Crystal; Symmetry; System; Functional; Remark; Result
Si2Sn; P3m1, #156; V(Sn)× (site 2 of 4), 36 atoms/cell; r2SCAN meta-GGA; -; electronic density of states near the Fermi level (within about 0.4 eV) 0.205 states/eV per atom
HfVO4; P21/c; -; r2SCAN meta-GGA; -; "electronic density of states near the Fermi level (within about 0.4 eV) 0.380 states/eV per atom; spin polarization near EF 99.96 %; largest on-site spin moment 0.842 Bohr magnetons"
HfZrV2S8; C2/m; -; DFT (PBE); -; "electronic density of states near the Fermi level (within about 0.4 eV) 0.491 states/eV per atom; spin polarization near EF 67.53 %; largest on-site spin moment 0.963 Bohr magnetons"
AuCuIn2; P-3m1; -; DFT (PBEsol); -; electronic density of states near the Fermi level (within about 0.4 eV) 0.411 states/eV per atom
C4NbSi3; P3m1, #156; V(C)× (site 2 of 4), 32 atoms/cell; r2SCAN meta-GGA; -; electronic density of states near the Fermi level (within about 0.4 eV) 0.281 states/eV per atom
TaTi3Se8; P-3m1; neutral Ti vacancy (site 1 of 2), 36-atom cell; optB88-vdW; -; electronic density of states near the Fermi level (within about 0.4 eV) 0.492 states/eV per atom
lithium iron arsenide; P4/nmm, #129; -; DFT (PBEsol); -; "electronic density of states near the Fermi level (within about 0.4 eV) 0.634 states/eV per atom; spin polarization near EF -27.11 %; largest on-site spin moment 0.337 Bohr magnetons"
copper nickel tin selenide; I-4, #82; -; r2SCAN meta-GGA; -; electronic density of states near the Fermi level (within about 0.4 eV) 0.624 states/eV per atom
Al3Cu2; P-3m1, #164; Ge(Al) (11-fold site), +1.6% (0001) epitaxial strain, dopant fraction 1/27; r2SCAN meta-GGA; -; electronic density of states near the Fermi level (within about 0.4 eV) 0.265 states/eV per atom
MoN4TaW2; P-3m1, #164; Bi(Ta), 1 out of 4; r2SCAN+rVV10; -; electronic density of states near the Fermi level (within about 0.4 eV) 0.418 states/eV per atom
Br3I3Ru2; Amm2, #38; Cl(I) (site 2 of 2), 1 out of 12; PBE+D3(BJ); doubtful; electronic density of states near the Fermi level (within about 0.4 eV) 0.630 states/eV per atom
MoSi4W; Cmmm, #65; -; DFT-LDA; -; electronic density of states near the Fermi level (within about 0.4 eV) 0.136 states/eV per atom
Zr2CS MAX phase; P63/mmc; -; DFT (PBEsol); -; electronic density of states near the Fermi level (within about 0.4 eV) 0.225 states/eV per atom
CoFeNiPt; Pmmm, #47; Pd(Ni), with 12.5% palladium; DFT (PBEsol); -; "electronic density of states near the Fermi level (within about 0.4 eV) 0.840 states/eV per atom; spin polarization near EF -41.23 %; M_tot per cell 44.31 Bohr magnetons; largest on-site spin moment 2.878 Bohr magnetons"
NaAu2; Fd-3m; Hf substituting for Na, 1 in 8; optB86b-vdW; -; electronic density of states near the Fermi level (within about 0.4 eV) 0.375 states/eV per atom
LiTi3S6; P-3m1; V substituting for Ti (site 1 of 2), 1 in 12; optB88-vdW; -; "electronic density of states near the Fermi level (within about 0.4 eV) 0.370 states/eV per atom; spin polarization near EF 15.00 %; M_tot per cell 2.183 Bohr magnetons; largest on-site spin moment 1.657 Bohr magnetons"